Computed values

At the PBE+D3(BJ) level, trigonal PtS2Se2Sn (space group P3m1, no. 156) shows a volume of 21 Å³ per atom.

At the r²SCAN level, trigonal AgCu3Ta2 (space group P3m1, no. 156) shows a density of states within about 0.4 eV of the Fermi level of 0.539 states/eV per atom.

At the PBEsol level, orthorhombic AuPdSn8(010) surface (space group C222, no. 21) (film thickness 17.3 Å) shows a mean distance to the nearest neighbour of 2.776 Å, a distance between the film's outermost nuclei of 14.26 Å and a shortest distance between two atoms of 2.733 Å.

According to PBEsol, substitutional tellurium on the antimony site in trigonal AsGa3PSb (space group P3m1, no. 156) (doped with 11.1% tellurium) (remark: doubtful) has a density of states within about 0.4 eV of the Fermi level of 0.082 states/eV per atom.

According to PBEsol, a neutral Cl-on-N antisite in ScCu2N2Cl (space group P-6m2) (24-atom cell) has a mean outward shift of the defect site's first shell of neighbours of 0.265 Å and a largest shift of a host atom of 0.436 Å.

According to PET-OMAD-S (machine-learned potential), a neutral titanium antisite on the gold site in B11 AuTi (space group P4/nmm, no. 129) (32-atom supercell, Au-rich conditions) has a formation energy of 2.1 eV.

According to HSE06@PBE, a 2D sheet of rhombohedral Cl6Li2Re (space group R-3, no. 148) (2 ML) has a theoretical band gap of 2.8 eV.

According to MACE-MPA-0 (machine-learned potential), MoB4 (space group Immm) (remark: without LO-TO splitting) has a highest zone-center phonon of 829 cm⁻¹.

At the PBE0 level, P substituting for S (site 2 of 3) in ZrSnS3Se (space group P3m1) (1 in 12) (remark: doubtful: the k-mesh, or the interpolation on it, may be too coarse) shows a theoretical widest gap near the Fermi level of 0.829 eV, a theoretical gap between filled and empty levels of 0.612 eV, a net spin moment of the cell of 1 μB and a largest spin moment on one atom of 0.142 μB.

At the HSE06 level, orthorhombic GeHgSe2(100) surface (space group Pmn21, no. 31) (film thickness 7.8 Å) shows an ionization energy of 5.8 eV.

According to LDA, the (10-11) surface of TiCo6Ge6 (space group P6/mmm) (11.4 Å film) has a density of states within about 0.2 eV of the Fermi level of 0.763 states/eV per atom.

According to HSE06, a 2D sheet of Sb2SeTe2 (at an in-plane biaxial strain of +0.75%) (remark: doubtful) has an ionization energy of 5.8 eV.

At the PBEsol level, tetragonal Co2HfSi2 (space group I4/mmm, no. 139) shows a density of states within about 0.2 eV of the Fermi level of 0.502 states/eV per atom.

At the HSE06@PBE level, monoclinic Mo2S3Se (space group P21/m, no. 11) shows a theoretical smallest direct gap of 1.773 eV.

At the PBE0@PBE level, the (100) surface of ZrO2 (space group P42/nmc) (5.4 Å film) shows an electron affinity of 1.3 eV. Experiment gives ZrO2 (phase not stated) an electron affinity of 2.5 eV.

At the optB88-vdW level, substitutional platinum on the nickel site in Ni3Sn-type Ni3Zr (substituted fraction x = 1/18) shows a density of states within about 0.4 eV of the Fermi level of 0.363 states/eV per atom.